Simulation summary

## K₂Cd₂STe₂ [C2/m], point defect Teᵢ⁰, 28-site supercell, all Δμ = 0 relative to the elemental phases
LDA results
remark: doubtful: it includes the strain energy of another functional's geometry
E_f: 0.56 eV

## MgCu6O8 [Fm-3m], neutral Mg interstitial, 30-atom cell
r2SCAN results
density of states within about 0.4 eV of the Fermi energy: 0.397 states/eV per atom

## (112̄0) NaBC surface [P6₃/mmc], 5.6 Å thick
HSE06 results
electron affinity: 1.52 eV

## Sn₅Ge₇ [P3], point defect As_Ge (next to 4 Sn), 1-in-21 replacement
vdW-DF2 results
density of states within about 0.4 eV of the Fermi energy: 0.203 states/eV per atom

## CrCuAl [P4/nmm], (100) surface, 8.8 Å film
HSE12s results
WF: 3.84 eV

## (101̄0) AgCrTe₂ surface [R3̄m], 5.7 Å thick
r2SCAN results
net spin moment: 0.84 μB/atom

## IrCo₂Cu₂Al₅ [C2/m]
rVV10 results
density of states within about 0.4 eV of the Fermi energy: 0.470 states/eV per atom

## Bi₅S₈ [F4̄3m]
r2SCAN results
remark: doubtful: the cell's symmetry or starting geometry may have kept it from a lower structure
density of states within about 0.4 eV of the Fermi energy: 0.296 states/eV per atom

## BaLaNO [R3m], point defect Ba_La⁰, 28 atoms per supercell
PBEsol results
remark: doubtful: the moment doesn't fit the electron count, so bands are partly filled on this k-mesh
net spin magnetic moment per cell: 0.554 μ_B
largest atomic spin magnetic moment: 0.079 μ_B

## Ga2GeSe [I-42d], (110) surface, 8.1 Å film
vdW-DF-cx results
remark: doubtful: it includes the strain energy of another functional's geometry
γ_surf: 0.68 J/m2

## (112̄0) AgCu₄Al₃ surface [P3m1], 4.1 Å thick
vdW-DF2 results
WF: 4.34 eV

## SrIn2SnO6 [R-3]
MACE-MPA-0 (machine-learned potential) results
bulk modulus: 86 GPa